{"formula": "c-BN", "case": "H–vacancy defect pair (H_i–V_B), charge -1, spin 1/2, about Cs symmetry, nucleus: N with 3 B at 1.52 to 1.53 Å, with the most spin", "xc": "HSE06", "¹⁴N isotropic hyperfine coupling constant [MHz]": 46.2, "¹⁴N dipolar HFCC A_dip (A∥ = A_iso + 2A_dip) [MHz]": 34.5, "quadrupolar coupling constant CQ for nitrogen-14 [MHz]": 2.62, "quadrupole asymmetry parameter": 0.05, "net unpaired spin inside the atomic Voronoi polyhedron [electrons]": 0.634, "spin-up minus spin-down s occupation in the atom's PAW sphere [electrons]": 0.025}
{"formula": "non-crystalline In–Ga–Zn oxide with [In]:[Ga]:[Zn] = 3:1:2", "case": "O atom (bonded to 1 In and 2 Ga; 3.95 Å from the defect) at an O vacancy holding one H (charge -1; as H on metal; the missing O was bonded to 1 In and 2 Zn; nearest metals Zn at 1.8 Å, Zn at 2.0 Å, In at 2.1 Å, In at 3.3 Å and Ga at 3.4 Å)", "xc": "r2SCAN", "remark": "such values missed their lab check; a learned potential made the glass; it may ionize in a larger cell; metals trap two of the electrons, and in HSE06 such forms are almost never as stable as charge +1", "¹⁷O quadrupolar coupling constant C_Q [MHz]": 5.02, "η (EFG)": 0.45}
{"formula": "Si0.5Ge0.5(100)(2×1) with two F per dimer (one on each atom)", "case": "etch step (*Ge)(*Si)(*SiF)GeF + HF(g) → (*Ge)(*Si)GeF2 + *SiHF (HF breaking the Ge-Si dimer bond), at the Ge initially bonded to F (1.75 Å), Si (2.40 Å), Si (2.47 Å) and Ge (2.44 Å), breaking its 2.47 Å bond, 1.22 nm² cell", "xc": "r²SCAN+rVV10", "remark": "not checked against measurements; one random arrangement of the alloy", "ΔE_ads prior to reaction (< 0 when bound) [eV]": -0.60, "ΔE_rxn from isolated reactants to product [eV]": -0.89}
{"formula": "elementary step AlClI2* → AlI2* + Cl* on the Al/Cu-terminated η2-CuAl(001) surface, with cell axes ordered b < c < a", "xc": "RPBE//rev-vdW-DF2", "remark": "this method puts whole depositions too far uphill", "ΔE_rxn (species adsorbed separately) [eV]": 0.08}
{"formula": "near-interface V_P, fully strained (pseudomorphic) In0.5Ga0.5As on InP(001)", "case": "in InP, 2.3 Å from interface 1, bonded to 4 In atoms", "xc": "TASK", "remark": "one site in one model; shallow levels aren't counted", "equilibrium trap charge state with the Fermi level at Ev of In0.5Ga0.5As [e]": 1, "q (EF at In0.5Ga0.5As CBM) [e]": -1}
{"formula": "Zn GB diffusion in fcc Cu (along the Σ3(111)[1-10] STGB)", "xc": "PBEsol", "remark": "the same calculation in r2SCAN missed its lab check", "relative energy of substitutional Zn, referenced to the most stable Zn state there [eV]": 0.00, "ΔE(Zn_Cu–V_Cu) vs. the lowest-energy Zn configuration there [eV]": 1.19}
{"formula": "wurtzite GaN", "sg": "P63mc", "case": "Ce on Ga's site, charge +1, no free-carrier scattering, 1e20 defects/cm³", "xc": "r²SCAN + T-matrix and Boltzmann transport", "remark": "this method missed its lab check on dopants that give free carriers; the defect's scattering is probably a little low", "mode-averaged phonon-defect scattering rate at 1 THz with only the interatomic force constants (IFCs) perturbed [ns⁻¹]": 0.42, "mode-averaged phonon-defect scattering rate at 1.5 THz with only the interatomic force constants (IFCs) perturbed [ns⁻¹]": 2.6, "mode-averaged phonon-defect scattering rate at 2 THz with only the interatomic force constants (IFCs) perturbed [ns⁻¹]": 12, "mode-averaged phonon-defect scattering rate at 3 THz with only the interatomic force constants (IFCs) perturbed [ns⁻¹]": 220, "mode-averaged phonon-defect scattering rate at 4 THz with only the interatomic force constants (IFCs) perturbed [ns⁻¹]": 72, "mode-averaged phonon-defect scattering rate at 6 THz with only the interatomic force constants (IFCs) perturbed [ns⁻¹]": 37}
{"formula": "GaAs(100)-(2×2), ending in As dimers with one H each", "case": "C atom (in C5H16NSi, which has no bond to the surface; bonded to 3 H and Si; C-Si 1.86 Å) of reacted SiMe3(NMe2) (turned into C5H16NSi (with H from the slab, with no bond to the surface)), at a coverage of 0.78/nm²", "xc": "HSE06 ΔSCF on r²SCAN+rVV10 geometries", "remark": "its lab check passed, but had no case like this; other products may be lower", "C 1s BE (vs. E_vac of the adsorbate-free surface, one-point calibration to experiment) [eV]": 290.90}
{"formula": "bare monoclinic-phase HfO2 (001) substrate", "case": "F atom (in C5HF6O2; bonded to C; F-C 1.35 Å; one of 3 alike) of reacted hexafluoroacetylacetone (enol) (split into C5HF6O2 (on Hf and O) and H (on O)), at a coverage of 0.95/nm²", "xc": "HSE06 ΔSCF on r²SCAN+rVV10 geometries", "remark": "not checked against measurements; the surface is metastable, as it has a lower form; other products may be lower", "ΔEB(F 1s) vs. F bonded to C in gas-phase Hhfac, mean of 3 alike atoms [eV]": -1.94}
{"formula": "Ti2N", "sg": "P42/mnm", "case": "Fe migration by the vacancy mechanism, on Ti's site, paired with a vacancy of Ti", "xc": "PBEsol on r²SCAN geometries", "magnetic moment of Fe in the lowest-energy state [μ_B]": 0.91}
{"formula": "clean tantalum (110) surface", "case": "ordered monolayer of the thiol C11H24OS (R-SH → RS* + ½ H2, R = 11-hydroxyundecyl), 3.72 molecules/nm², 2 per cell", "xc": "r²SCAN+rVV10 on rev-vdW-DF2 geometries", "remark": "this kind of calculation missed its lab check; such changes were mostly too negative", "work function difference (coated minus uncoated) [eV]": -2.20}
{"formula": "ferroelectric LiTaO3", "case": "interstitial Cl", "xc": "HSE06", "remark": "the guest may have taken a host atom's site", "nearest-neighbour Cl–O distance, charge state +5 [Å]": 1.50}
{"formula": "ordered Ga0.875Al0.125As", "sg": "F-43m, #216", "case": "substitutional Bi impurity at the Al site, atomically ordered alloy", "xc": "G0W0@r²SCAN + r²SCAN relaxation energies", "remark": "spin-orbit coupling matters here, and is left out; not converged with the cell's size; not checked against measurements", "(2+/+) CTL above the VBM [eV]": 0.41, "(+/0) CTL above the VBM [eV]": 0.92}
{"formula": "regular Si-Si bond with added Cl near the interface of nitrided SiO2 on Si(001)", "case": "in the silicon, 1.2 Å away from interface 1", "xc": "HSE06", "remark": "one site in one model; not checked against measurements", "Cl binding energy with respect to the isolated atom, Fermi energy at the valence-band edge of Si (positive if binding is favourable) [eV]": 2.03, "energy gained on binding a free chlorine atom when the Fermi level lies at silicon mid-gap [eV]": 1.58, "Cl binding energy with respect to the isolated atom, Fermi energy at the conduction-band edge of Si (positive if binding is favourable) [eV]": 2.14}
{"formula": "gas-phase ion-pair formation e⁻ + MgCp2 → MgCp⁺ + Cp⁻ + e⁻", "xc": "CCSD(T)//ωB97X-D3(BJ)", "remark": "not checked against measurements", "0 K thermochemical threshold energy [eV]": 8.29}
{"formula": "diffusion of the pair of substitutional Mo and a vacancy on Al sites along the (112)[1-10] symmetric tilt grain boundary in θ-CuAl2", "xc": "RPBE", "remark": "not checked against measurements; the defect's lowest form includes an antisite, and might come apart", "segregation energy relative to the same defect in bulk CuAl2 (negative = favourable) [eV]": -1.09}